DFT results

DFT-r2SCAN gives a neutral Y vacancy (next to 3 As and 3 S) in Y6As2PS3 (space group P-1) (36-atom cell, from the pure elements) a formation energy E_f of 2.72 eV.

DFT-PBEsol gives a neutral P-site vacancy (V_P) in trigonal InAl2PSb2 (space group P3m1, #156) (54 atoms per supercell, pure elements as reference) a formation energy E_f of 1.50 eV.

DFT-PBEsol gives a neutral Zn-site vacancy (V_Zn) (site 3 of 3) in monoclinic CdZn3STe3 (space group Pm, #6) (32 atoms per supercell, pure elements as reference) a formation energy E_f of 2.44 eV.

r2SCAN+SOC gives a neutral Rh antisite on the Si site (Rh_Si) in tetragonal YRh4Si2 (space group P4_2/mnm, #136) (28 atoms per supercell, pure elements as reference) (remark: doubtful: it includes the strain energy of another functional's geometry) a formation energy E_f of 2.79 eV.

SevenNet-0 (machine-learned potential) predicts that a neutral Sc-site vacancy (V_Sc) (site 2 of 3) in tetragonal Sc2InN3 (space group P4/mmm, #123) (48 atoms per supercell, pure elements as reference) has a formation energy E_f of 6.48 eV.

r2SCAN+rVV10 predicts that a neutral Cr antisite on the Mo site (Cr_Mo) in tetragonal Mo2CrPtN (space group P4/mmm, #123) (30 atoms per supercell, pure elements as reference) (remark: doubtful: it includes the strain energy of another functional's geometry) has a formation energy E_f of -0.28 eV.

DFT-r2SCAN gives a neutral Se self-interstitial (Se_i) in monoclinic Pd2AsSe (space group P2_1/c, #14) (32 atoms per supercell, pure elements as reference) a formation energy E_f of 2.17 eV.

SevenNet-0 (machine-learned potential) gives a neutral S-site vacancy (V_S) in orthorhombic CdHg3S2Te2 (space group Amm2, #38) (32 atoms per supercell, pure elements as reference) a formation energy E_f of 0.79 eV.

PET-OMat-S (machine-learned potential) gives a neutral Ag antisite on the Cu site (Ag_Cu) in cubic GdAgCu4 (space group F-43m, #216) (24 atoms per supercell, pure elements as reference) a formation energy E_f of 0.25 eV.

DFT-r2SCAN predicts that a neutral O self-interstitial (O_i) in monoclinic yttrium niobate (space group P2/c, #13) (24 atoms per supercell, pure elements as reference) has a formation energy E_f of 1.41 eV.

DFT-HSE06 predicts that a neutral Cd vacancy in Cd2Sn2PSb3 (space group C2) (32-atom cell, from the pure elements) (remark: doubtful: it includes the strain energy of another functional's geometry) has a formation energy E_f of 2.05 eV.

PET-OMat-S (machine-learned potential) gives a neutral Pd-site vacancy (V_Pd) (11-fold site) in tetragonal Pd7AlGe2 (space group I4/mmm, #139) (30 atoms per supercell, pure elements as reference) a formation energy E_f of 1.35 eV.

r2SCAN+D3(BJ)-ATM predicts that a neutral Cl-site vacancy (V_Cl) (1-fold site) in orthorhombic TaCl3Br (space group Immm, #71) (30 atoms per supercell, pure elements as reference) (remark: doubtful: it includes the strain energy of another functional's geometry) has a formation energy E_f of 3.01 eV.

AM05 gives a neutral Ba vacancy in NaBaHgBi (space group F-43m) (32-atom cell, from the pure elements) (remark: doubtful: it includes the strain energy of another functional's geometry) a formation energy E_f of 3.90 eV.

PET-OMat-S+D3(BJ) (machine-learned potential) predicts that a neutral interstitial Li atom (Li_i) in hexagonal Y3CuSiSe7 (space group P6_3, #173) (24 atoms per supercell, pure elements as reference) has a formation energy E_f of -0.22 eV.

DFT (LDA) predicts that a neutral C interstitial in Y5CN4 (space group R-3m) (30-atom cell, from the pure elements) (remark: doubtful: it includes the strain energy of another functional's geometry) has a formation energy E_f of -1.79 eV.

DFT-HSE06 predicts that a neutral N antisite on the C site (N_C) (next to 2 Hf and 4 Ta) in orthorhombic Hf2Ta2C3N (space group Pmmm, #47) (32 atoms per supercell, pure elements as reference) (remark: doubtful: it includes the strain energy of another functional's geometry) has a formation energy E_f of -0.46 eV.

DFT-HSE06 predicts that a neutral interstitial Ar atom (Ar_i) in monoclinic ZrVO4 (space group C2/m, #12) (36 atoms per supercell, pure elements as reference) has a formation energy E_f of 1.46 eV.

PET-MAD-S 1.6 (machine-learned potential) predicts that a neutral P-site vacancy (V_P) in rhombohedral FrNa2Cu3P2 (space group R-3m, #166) (32 atoms per supercell, pure elements as reference) has a formation energy E_f of 2.81 eV.

DFT-r2SCAN predicts that a neutral Sr antisite on the Sb site (Sr_Sb) (3-fold site) in orthorhombic Sr3Pd4Sb4 (space group Pmmm, #47) (33 atoms per supercell, pure elements as reference) has a formation energy E_f of 1.75 eV.

r2SCAN+SOC predicts that a neutral interstitial N atom (N_i) in hexagonal HfPdZn4 (space group P6/mmm, #191) (36 atoms per supercell, pure elements as reference) (remark: doubtful: it includes the strain energy of another functional's geometry) has a formation energy E_f of -0.61 eV.

vdW-DF3-opt1 gives a neutral Y antisite on the Sc site (Y_Sc) (site 1 of 4) in monoclinic YSc4AlN6 (space group Pm, #6) (24 atoms per supercell, pure elements as reference) (remark: doubtful: it includes the strain energy of another functional's geometry) a formation energy E_f of 1.16 eV.

DFT-HSE06 gives a neutral La vacancy in LaYCN2O2 (space group P3m1) (28-atom cell, from the pure elements) (remark: doubtful: it includes the strain energy of another functional's geometry) a formation energy E_f of 13.07 eV.

mBEEF gives a neutral Te-site vacancy (V_Te) (site 6 of 6) in rhombohedral Cd7STe6 (space group R3m, #160) (42 atoms per supercell, pure elements as reference) (remark: doubtful: it includes the strain energy of another functional's geometry) a formation energy E_f of 2.53 eV.